Formula, Symmetry, Case, Method, Remark, IP [eV]
ZnGeN2, R3m, "(11-20) surface, 9.6 Å film", PBEsol, -, 5.39
Sr2Ca2SbBiO, "I4mm, no. 107", "(100) face, 9.5 Å thick", LDA, -, 2.41
In2Se, C2/m, "(001) surface, 12.2 Å film", PBEsol, -, 4.10
InBP2, "P3m1, no. 156", "(11-20) face, 9.0 Å thick", PBEsol+D3, -, 4.77
MgTl2Cl4, "C2/m, no. 12", "(001) face, 15.1 Å thick", vdW-DF-C09, -, 6.06
Tl2ReCl6, "Fm-3m, no. 225", "(111) face, 5.6 Å thick", PBEsol, not the ground state, 5.59
NaAg4Cl5, "I4/mmm, no. 139", "(100) face, 5.8 Å thick", PBEsol, "doubtful: the cells may differ in a second way, such as a distortion that only some of them made, so their differences needn't come from the stated change", 5.35
SrScCuSSe2, "Cmcm, no. 63", "(110) face, 11.2 Å thick", PBEsol, -, 4.72
Hg2Zn2SeTe3, P3m1, "(11-20) surface, 4.4 Å film", r2SCAN+D3(BJ), -, 5.71
PbSnS2, -, "(10-10) film, about 8 Å thick ({211} on the underlying cubic axes), with Hg for the outermost Pb", HSE06, -, 4.80
MgSiPAs, "Cc, no. 9", "(010) face, 16.5 Å thick", HSE06, -, 5.76
Mg2CdN2, "I4/mmm, no. 139", "(110) face, 8.8 Å thick", HSE06, -, 4.65
InGa3P2As2, Cm, "(010) surface, 10.0 Å film", PBEsol, -, 5.09
Al5NAs4, "Cm, no. 8", "(010) face, 5.8 Å thick", PBEsol, -, 5.32
LiAlSe2 (lithium aluminum selenide), "I-42d, no. 122", "(110) face, 8.3 Å thick", r2SCAN, -, 6.33
AsP3, "Cm, no. 8", "2D form, 2 ML", HSE06+D3(BJ), doubtful, 6.20